formula & symmetry & case & theory & remark & result \\
\hline
TlSe-type InGaTe$_{2}$ & I4/mcm, No. 140 & - & HSE06 & - & calculated bandgap energy 0.2 eV \\
TiNbSn2As2 & P4mm & - & HISS & - & wavenumber of the lowest-lying optical phonon at the Brillouin zone centre (negative if imaginary) 48.67 cm-1 \\
MnFe$_{2}$Co$_{3}$ & P4/mmm, No. 123 & under biaxial strain of -2.4% in the (110) plane & MEAM (force field) & - & wavenumber of the lowest-lying optical phonon at the Brillouin zone centre (negative if imaginary) 141.4 cm-1 \\
ZrTaNbRu$_{3}$ & P4mm, No. 99 & - & r2SCAN & - & formation energy from the elements -0.4 eV atom⁻¹ \\
V$_{3}$Al & Pm$\bar{3}$n, No. 223 & - & r2SCAN & doubtful & wavenumber of the lowest-lying optical phonon at the Brillouin zone centre (negative if imaginary) 61.61 cm-1 \\
NaLa$_{2}$TaS$_{4}$O$_{2}$ & P1, No. 1 & - & PBEsol & doubtful & directionally averaged hole effective mass (harmonic mean) 0.698 m_e \\
Y$_{3}$N$_{2}$ & P$\bar{3}$m1, No. 164 & - & LDA & - & formation energy from the elements -1.7 eV atom⁻¹ \\
WNi$_{6}$Sn & P4/mmm, No. 123 & - & HSE06 & - & formation energy from the elements 0.0 eV atom⁻¹ \\
Ge$_{3}$SeTe$_{2}$ & P3m1, No. 156 & - & r2SCAN & - & electron effective mass 0.22 m_e \\
BaPdAg2 & R-3m & - & PBEsol & - & average DOS within approximately ±0.2 eV of the Fermi level 0.443 states/eV per atom; mean Fermi speed 5.964 10⁵ m/s; Hill shear modulus 17.83 GPa; aggregate Young's modulus Y (VRH) 47.94 GPa; elastic modulus C$_{11}$ 117.4 GPa; elastic modulus C$_{12}$ 51.85 GPa \\
YMn2Ge2 & I4/mmm & - & PBEsol & - & volume per atom 16 A^3/atom \\
W$_{3}$VN$_{4}$ & P3m1, No. 156 & - & PBEsol & without LO-TO splitting & ω$_{max}$(Γ) 748 cm-1 \\
TaZr3CN3 & Pmm2 & - & PBEsol & - & formation energy from the elements -1.5 eV atom⁻¹ \\
YScO4 & Cm & -1% biaxial strain in the (010) plane & r2SCAN+D3(BJ)-ATM & - & calculated direct gap E$_{g}$,dir 4.243 eV \\
RuSn$_{2}$ & I4/mcm, No. 140 & under biaxial strain of -1.6% in the (100) plane & optB88-vdW & - & calculated bandgap energy 0.0 eV \\
ZrCu3NiGa & R3m & - & r2SCAN+rVV10 & doubtful: the cell and its end members may not have kept one structure & ΔE$_{mix}$ vs. F$\bar{4}$3m ZrNi$_{4}$Ga and F$\bar{4}$3m ZrCu$_{4}$Ga -45.20 meV per atom \\
BaSr2CaSe4 & Cmmm & +0.75% biaxial strain in the (010) plane & PET-OMAD-S (machine-learned potential) & - & volume per atom 30 A^3/atom \\
BaMgIn$_{2}$ & Fm$\bar{3}$m, No. 225 & - & SevenNet-0 (machine-learned potential) & - & volume per atom 31 A^3/atom \\
MgHfO$_{3}$ & C2/m, No. 12 & - & SevenNet-0+D3(BJ) (machine-learned potential) & - & volume per atom 13 A^3/atom \\
Sr$_{3}$Ti$_{2}$SnO$_{9}$ & P$\bar{3}$m1, No. 164 & - & SevenNet-l3i5 (machine-learned potential) & - & volume per atom 13 A^3/atom \\
KNa$_{2}$P & Fm$\bar{3}$m, No. 225 & - & LDA & - & elastic modulus C$_{44}$ 20.98 GPa; ν$_{VRH}$ 0.243; polycrystalline longitudinal sound velocity 4.882 km/s; transverse elastic wave velocity in the polycrystal 2.846 km/s; Debye temperature from elastic wave velocities 337.3 K \\
RbKLi2Se2 & P4mm & - & HSE06 & - & calculated direct gap E$_{g}$,dir 3.440 eV \\
VMnIn$_{2}$ & F$\bar{4}$3m, No. 216 & - & MACE-MPA-0 (machine-learned potential) & - & wavenumber of the lowest-lying optical phonon at the Brillouin zone centre (negative if imaginary) 78.00 cm-1 \\
CsKNa$_{2}$Se$_{2}$ & P4mm, No. 99 & - & MGGAC & - & directionally averaged hole effective mass (harmonic mean) 1.401 m_e \\
Y$_{6}$Ge$_{3}$Se$_{2}$S & C2/m, No. 12 & under biaxial strain of +0.75% in the (001) plane & r2SCAN & without LO-TO splitting & ω$_{max}$(Γ) 217 cm-1 \\
Al5N3PAs & Imm2 & - & PET-OMAD-S (machine-learned potential) & - & Hill shear modulus 54.84 GPa; aggregate Young's modulus Y (VRH) 144.6 GPa; ν$_{VRH}$ 0.319; estimated Vickers hardness (empirical correlation) 8.282 GPa; polycrystalline longitudinal sound velocity 7.864 km/s; transverse elastic wave velocity in the polycrystal 4.057 km/s \\
SnMoS$_{2}$Se$_{2}$ & P$\bar{6}$m2, No. 187 & - & LDA & - & formation energy from the elements -0.4 eV atom⁻¹ \\
double perovskite Ba$_{2}$YSbO$_{6}$ & - & - & r2SCAN & - & wavenumber of the lowest-lying optical phonon at the Brillouin zone centre (negative if imaginary) 26.06 cm-1; direction-averaged optical dielectric constant 3.954; isotropically averaged refractive index n(λ → ∞) 1.988; Δn (n$_{e}$ − n$_{o}$) 0.000 \\
Hf3V3C2N4 & P3m1 & on the lattice of Ti3V3C2N4 & HSE06 & - & average DOS within approximately ±0.4 eV of the Fermi level 0.292 states/eV per atom \\
FePtAl2 & P4/mmm & - & PBEsol & - & wavenumber of the lowest-lying optical phonon at the Brillouin zone centre (negative if imaginary) 136.0 cm-1 \\
Rh2ZnAl & P4/mmm & - & PET-MAD-S 1.6 (machine-learned potential) & - & wavenumber of the lowest-lying optical phonon at the Brillouin zone centre (negative if imaginary) 130.5 cm-1 \\
ZrSnGe$_{2}$O$_{8}$ & Imm2, No. 44 & - & TASK & - & calculated direct gap E$_{g}$,dir 3.284 eV \\